Calculations on the (10-10) surface plane of Mg2PtSi (P63/mmc) (film 7.4 angstroms in thickness) with PBEsol yield a γ_surf of 1.56 J m-2.

With r2SCAN, we obtain for the (100) surface plane of PbSnSe2 (P4/nmm) (film 6.5 angstroms in thickness) (remark: doubtful: it includes the strain energy of another functional's geometry) a γ_surf of 0.41 J m-2.

With LDA, we obtain for the (11-20) surface plane of MgCd2SeTe2 (P3m1) (film 8.9 angstroms in thickness) (remark: doubtful: it includes the strain energy of another functional's geometry) a γ_surf of 0.38 J m-2.

Calculations on the (001) surface plane of Sr2AuC (Cmcm) (film 7.5 angstroms in thickness) with MACE-MPA-0 (machine-learned potential) yield a γ_surf of 0.43 J m-2.

With revPBE, we obtain for the (0001) surface plane of corundum-type In2O3 (film 4.9 angstroms in thickness) (remark: doubtful: it includes the strain energy of another functional's geometry) a γ_surf of 0.98 J m-2.

Calculations on the (11-20) surface plane of TaNbN2 (P-6m2) (film 4.4 angstroms in thickness) with MACE-MPA-0 (machine-learned potential) yield a γ_surf of 2.22 J m-2.

Calculations on the (010) surface plane of Ca2Ge (Pnma) (film 4.8 angstroms in thickness) with PET-OMat-S (machine-learned potential) yield a γ_surf of 0.50 J m-2.

Calculations on the (11-20) surface plane of Cd3SSe2 (P-3m1) (film 3.9 angstroms in thickness) with PET-MAD-S 1.6 (machine-learned potential) yield a γ_surf of 0.43 J m-2.